Compound, Symmetry, Case, Method, Remark, Result, expt.
PdPtGe, "P63mc, #186", "(10-10) facet, t_film = 7.1 Å", DFT-r2SCAN, -, density of states within about 0.2 eV of the Fermi level 0.496 states/eV per atom, -
Ca3PdNi, P21/m, -, DFT-r2SCAN, -, volume 25 Å³ per atom, -
Ag6Al, "I4/mmm, #139", "(001) facet, t_film = 13.5 Å", DFT-HSE06, doubtful: it includes the strain energy of another functional's geometry, surface energy 0.8 J/m², -
monoclinic WO3, "P21/c, #14", "indium on the tungsten site (site 2 of 2), substitution level 1/8", BEEF-vdW, -, theoretical widest gap near the Fermi level 1.585 eV; theoretical gap between filled and empty levels 0.000 eV, WO3 (P21/c): band gap = 2.8 eV (n-type)
Ir2AuZn3, C2/m, "Ga substituting for Zn (8-fold site), 1 in 12", DFT-PBEsol, -, density of states within about 0.4 eV of the Fermi level 0.229 states/eV per atom, -
Cu5Au3In, "Imm2, #44", -, SOGGA, -, volume 14 Å³ per atom, -
TiAu8, "I4/mmm, #139", "platinum on the gold site (next to 11 Au and 1 Ti), substitution level 1/24", TM, doubtful: it includes the strain energy of another functional's geometry, substitution energy -0.2 eV, -
MgZrGa2, "P4/mmm, #123", -, DFT-HSE06, -, density of states within about 0.4 eV of the Fermi level 0.258 states/eV per atom, -
MgZnSc4Se8, F-43m, -, DFT-r2SCAN, -, mean electron effective mass 0.32 electron masses, -
Tm, -, "(001) film, about 8 Å thick, with Zr for the outermost Tm", HSE03, -, largest spin moment on one atom 2.130 μB, -
Sc8Pt4Cu2ZnCd, "P2/m, #10", -, DFT-HSE06, -, theoretical band gap 0.0 eV, -
Sr2Ir4GeSb3, "P-4m2, #115", "neutral germanium-on-iridium antisite defect (site 3 of 3), relative to the pure elements, supercell of 30 atoms", DFT-HSE06, doubtful: it includes the strain energy of another functional's geometry, formation energy 1.1 eV, -
MgGaAlSe3Te, P1, -, DFT-HSE06, -, formation energy -0.9 eV per atom, -
Ba4B2N4O, "Cmce, #64", "germanium on the boron site, substitution level 1/8", optPBE-vdW, doubtful: it includes the strain energy of another functional's geometry, substitution energy 4.2 eV, -
CdO, "Pm-3n, #223", "(110) facet, t_film = 8.8 Å", DFT-PBEsol, -, surface energy 0.5 J/m², "CdO (Fm-3m): mean surface energy = 0.5 J/m² (rough surface enthalpy from heat of dissolution of powder, heat of solution calorimetry)"
Co2ZrSi2, I4/mmm, "Cd substituting for Zr, 1 in 5", DFT-HSE06, -, density of states within about 0.4 eV of the Fermi level 0.282 states/eV per atom, -
YVO3, "Pnma, #62", -, DFT-PBEsol, -, net magnetic moment 0.4 μB per atom, -
Zr6CoSn2, "P-62m, #189", "neutral tin vacancy, calculated in a cell of 27 atoms", HISS, "doubtful: a missing or small moment may come from starting with too little spin, or none", density of states within about 0.4 eV of the Fermi level 0.674 states/eV per atom, -
CuZnBi, "F-43m, #216", "tellurium on the bismuth site, 25% Te-doped", PBEsol+SOC, doubtful, density of states within about 0.4 eV of the Fermi level 0.291 states/eV per atom, -
Ti6Mo2SiC3, C2, -, DFT-r2SCAN, -, density of states within about 0.4 eV of the Fermi level 0.579 states/eV per atom, -
La2RuIr3, "P63/mmc, #194", "(10-10) facet, t_film = 9.4 Å", DFT-r2SCAN, -, density of states within about 0.2 eV of the Fermi level 0.767 states/eV per atom, -
Hg2Zn5S6Te, R3m, "neutral Hg vacancy (site 1 of 2), 42-atom cell, from the pure elements", DFT-PBEsol, -, formation energy 1.7 eV, -
Y6Ge3Se2Te, C2/m, "neutral Ge vacancy (site 1 of 2), 36-atom cell", r2SCAN+D3(BJ)-ATM, -, density of states within about 0.4 eV of the Fermi level 0.199 states/eV per atom, -
Ba2Ta15O32, "R-3, #148", -, LAK, -, density of states within about 0.4 eV of the Fermi level 0.182 states/eV per atom, -
YIn7, Fm-3m, -, r2SCAN+SOC, -, density of states within about 0.4 eV of the Fermi level 0.462 states/eV per atom, -
SnBiSbTe4, "P2/m, #10", "isolated sheet, 1-layer-thick film", DFT-HSE06, doubtful: it includes the strain energy of another functional's geometry, formation energy -0.2 eV per atom, -
BeHgS2, "Pmn21, #31", "(100) facet, t_film = 3.7 Å", PET-OMat-S (machine-learned potential), -, surface energy 0.2 J/m², -
IrAl2, "P-62m, #189", "(10-10) facet, t_film = 18.4 Å", TM, doubtful: it includes the strain energy of another functional's geometry, surface energy 2.3 J/m², -
Ba2Pt3, "Cmce, #64", "(110) facet, t_film = 9.7 Å", BEEF-vdW, doubtful: it includes the strain energy of another functional's geometry, surface energy 0.8 J/m², -
Zn2Ge3O8, C2/m, "(100) surface, 9.6 Å film", DFT (LDA), -, electron affinity 4.2 eV, -
Co6GaAl5, Cmmm, -, MACE-MPA-0 (machine-learned potential), -, shear modulus (Hill average) 109.9 GPa; Young's modulus (Hill average) 276.1 GPa; Poisson's ratio (Hill average) 0.256; longitudinal speed of sound in a polycrystal 7.107 km/s; transverse speed of sound in a polycrystal 4.069 km/s; elastic Debye temperature 593.9 K, -
Sc2ZrO, "P63/mmc, #194", -, SevenNet-l3i5 (machine-learned potential), doubtful: it relaxed to a cell whose proportions differ from the given one's by over 8%, volume 16 Å³ per atom, -